DFT results

DFT (r2SCAN) gives antimony substituted on an Si site at the coincidence interface of tetragonal MoSi2(110) with TiN(001) (1 solute per 1.06 nm², 6:12 surface unit cell match, twist angle 1.7°, TiN strain 2.7% and -3.8%) (remark: not checked against measurements; an idealized interface, with no sites tried inside the TiN) a free surface segregation energy, bulk MoSi2 substitutional site → MoSi2 fracture surface (negative when surface-bound) of -2.62 eV.
hybrid DFT (HSE06) gives the Al_Ge–S_Ge center in Ge (at the measured lattice, charge 0, spin 1/2, about C3v symmetry, nucleus: Ge with 3 Ge at 2.45 to 2.46 Å and 1 S at 2.51 Å, with the most spin, mean of 3 alike) (remark: the cell is far too small for this state; sensitive to the k-mesh; the isotropic part lacks core polarization) an a_iso(⁷³Ge) of -50.6 MHz and a b(⁷³Ge) (hyperfine tensor with A∥ = a + 2b) of -6.01 MHz.
PBEsol ΔSCF on r2SCAN+rVV10 geometries predicts that an O atom (in O3; bonded to O, and to Si of the surface) of reacted O3 (turned into CH3O3 (with CH3 from the slab, on Si)) on amorphous SiO2 with 2.1 OSiMe3 and 2.1 OH per nm² (coverage 0.69 per nm²) (remark: its lab check passed, but had no case like this; one small patch, and a learned potential made the glass; the surface is metastable, as it has a lower form; other products may be lower) has an O 1s core ionization energy (relative to the vacuum level of the surface with no adsorbate, calibrated using one experimental peak) of 537.48 eV and a ΔEB(O 1s) relative to the substrate line of -0.07 eV.
hybrid DFT (HSE06) gives Sn on S's site in Zn4SeS3 (space group P-43m) (an ordered alloy) (remark: a charge may not be stable; the host's gap may be too narrow) a (2−/−) charge transition level above the VBM of 2.81 eV and a (2−/−) charge transition level below the CBM of 0.22 eV.
rev-vdW-DF2 gives atomic F on the Si/Ti-terminated Ti5Si3(0001) surface (the most weakly bound atom of an adsorbed layer of 4.2 F atoms/nm² (2 per cell), with the others left on the surface, most stable site) a smallest of the three fluorine vibration frequencies in the rigid-lattice approximation of 103 cm-1, a middle of the three vibrational frequencies of F (host atoms fixed) of 152 cm-1 and a highest of the three vibrational frequencies of F (host atoms fixed) of 565 cm-1.
HSE06 ΔSCF on r2SCAN+rVV10 geometries predicts that a surface Cu atom (bonded to O; 3.2 Å below the adsorbate-free surface's top heavy atom; one of 6 alike) beside reacted AlMe3 (split into CH3Al (on O), CH3 (on O) and CH3CuO (with CuO from the slab, with no bond to the surface)) on bare Cu2O(111) (coverage 0.81 per nm²) (remark: its lab check passed, but had no case like this; another termination may be more stable; the surface is metastable, as it has a lower form; includes a rearrangement of the slab; other products may be lower; less sure for a transition metal in a compound) has a ΔEB(Cu 2p3/2) relative to the substrate line of -0.04 eV.
LDA on PBEsol geometries gives randomly distributed substitutional Zr on Si sites in orthorhombic NiSi (space group Pnma) (3.1 defects per 100 lattice sites, i.e. 6% of the Si sublattice) (remark: many defects may have changed form on relaxing) a DOS at EF of 0.30 states/(eV atom).
optB88-vdW//rev-vdW-DF2 predicts that the reaction TiCpCl3* + H* → TiCpCl2* + HCl* on Al-terminated Al3Ti(110) precovered with 17.1 H per nm² (1.4 nm² surface supercell) (remark: the same calculation in rev-vdW-DF2 missed its lab check on clean surfaces' barriers; the layer rearranges into a higher form than its reference, and a lower one may exist; the search may have missed a lower arrangement of the layer) has an activation energy relative to the separately adsorbed reactants of 2.28 eV.
transition-state theory with Eckart tunneling on PW6B95-D3(BJ)//ωB97X-D3(BJ) predicts that the gas-phase oxygen transfer IrCl(CO)3 + N2O → IrOCl(CO)3 + N2 (remark: the same calculation in ωB97M-V missed its lab check on rates; part of the path wasn't followed, so the barrier may be higher; a far lower saddle may exist) has a log10 of the high-pressure-limit rate constant (cm³ molecule⁻¹ s⁻¹) at 100 °C of -40.9, a log10 of the high-pressure-limit rate constant (cm³ molecule⁻¹ s⁻¹) at 200 °C of -35.0, a log10 of the high-pressure-limit rate constant (cm³ molecule⁻¹ s⁻¹) at 300 °C of -31.1 and a log10 of the high-pressure-limit rate constant (cm³ molecule⁻¹ s⁻¹) at 400 °C of -28.3.
PBE0-D3(BJ) on r2SCAN+rVV10 geometries gives the reaction As-As + H2 → As-H + H-As of one molecule with one As-As bond in a-As2Se3 (at a representative 2.54 Å bond whose attacked As binds 2 Se and 1 As and whose leaving As binds 2 Se and 1 As at 86° and 96° to the bond) (remark: barely checked against measurements; a learned potential made the glass; probably about 0.2 eV too low, to judge by coupled cluster on molecules) an energy of the transition state with respect to the separated reactants (free molecule and glass) of 1.81 eV and a transition-state energy above the molecule's lowest state beside the bond of 1.72 eV.
r2SCAN+rVV10 predicts that the band of the O-H stretch of hydrogen-bonded OH bonded to three Al (3 modes per cell) at the reacting site before the step O-H* + SiMe3(NMe2) → O-SiMe3* + HNMe2 on hydroxylated α-Al2O3(1-102) surface with 4.1 terminal and 4.1 bridging OH groups per nm² (1.2 nm² supercell) (remark: such values missed their lab check in r2SCAN+rVV10) has an ω_harm (intensity-weighted mean) of 2858 cm-1 and a harmonic freq. (deuterated, H → D) of 2089 cm-1.
DFT (r2SCAN) predicts that the F(off-centre, vacant Ru site)–S(Ru site) pair in hexagonal Ru (space group P63/mmc) (96-site cell, d_pair = 3.62 Å, site-to-site distance 3.79 Å, no host neighbors in common, CN(F–Ru) = 3) has a d_min(S-Ru) of 2.34 Å and an off-centre shift of sulfur relative to its lattice site of 0.61 Å.